Computed values

## reconstructed, unterminated β-Si3N4(0001) slab, one impact of a neutral 25 eV O atom, incident along the normal, aimed at a point 0.1 Å from the highest Si atom, on a line that passes 0.10 Å from Si 0.6 Å below the top and 1.66 Å from N at the top, slab at 0 K
r2SCAN molecular dynamics results
remark: not checked against measurements; one trajectory, not a mean
number of ruptured slab bonds left unhealed between the remaining atoms after relaxation: 3
N_new, new bonds in the slab between remaining atoms after relaxing: 4

## WSe2 monolayer, one impact of a neutral 35 eV Ar atom, incident along the normal, aimed at a point 0.1 Å from the middle of the widest gap between the top atoms, on a line that passes 1.81 Å from Se at the top and 1.94 Å from Se at the top, slab at 0 K
r2SCAN molecular dynamics results
remark: not checked against measurements; one trajectory, not a mean
final count N_broken of broken slab bonds: 0.00

## bare Mo(110), one impact of a neutral 25 eV Cl atom, incident along the normal, aimed at a point 0.1 Å from the highest Mo atom, on a line that passes 0.10 Å from Mo at the top and 1.47 Å from Mo 2.1 Å below the top, slab at 0 K
r2SCAN molecular dynamics results
remark: not checked against measurements; one trajectory, not a mean
final count N_broken of broken slab bonds: 0.00

## clean Pt(111) surface, one impact of a neutral 4 eV Xe atom, incident at 45° from the normal, on a line that passes 1.61 Å from Pt at the top and 0.84 Å from Pt at the top, slab at 0 K
r2SCAN molecular dynamics results
remark: not checked against measurements; one trajectory, not a mean
final count N_broken of broken slab bonds: 0.00

## bare Cu(111), one impact of a neutral 25 eV Kr atom, incident along the normal, on a line that passes 0.71 Å from Cu at the top and 1.90 Å from Cu at the top, slab at 0 K
r2SCAN molecular dynamics results
remark: not checked against measurements; one trajectory, not a mean
final count N_broken of broken slab bonds: 0.00

## clean Si(100)-p(2×2) (buckled dimers) + 10.2 Cl/nm², one impact of a neutral 5 eV H atom, incident along the normal, aimed at a point 0.1 Å from the highest Si atom, on a line that passes 1.85 Å from Cl 1.0 Å above the top and 0.10 Å from Si at the top, slab at 0 K
r2SCAN molecular dynamics results
remark: not checked against measurements; one trajectory, not a mean
final count N_broken of broken slab bonds: 0.00

## fluorinated monoclinic HfO2(-111) at a coverage of 18.3 F nm⁻², one impact of a neutral 25 eV Ar atom, incident along the normal, on a line that passes 1.88 Å from F 1.8 Å above the top and 1.18 Å from F 1.2 Å above the top, slab at 0 K
r2SCAN molecular dynamics results
remark: not checked against measurements; a longer run might end differently; one trajectory, not a mean
number of ruptured slab bonds left unhealed between the remaining atoms after relaxation: 1
N_new, new bonds in the slab between remaining atoms after relaxing: 0.00

## slab of Si0.5Ge0.5(100)-(2×1) with one Cl at each end of every surface dimer, one impact of a neutral 50 eV Kr atom, incident along the normal, on a line that passes 0.53 Å from Cl 2.0 Å above the top and 1.22 Å from Ge at the top, slab at 0 K
r2SCAN molecular dynamics results
remark: not checked against measurements; the slab is thin for this impact; a longer run might end differently; one trajectory, not a mean
number of ruptured slab bonds left unhealed between the remaining atoms after relaxation: 6
N_new, new bonds in the slab between remaining atoms after relaxing: 11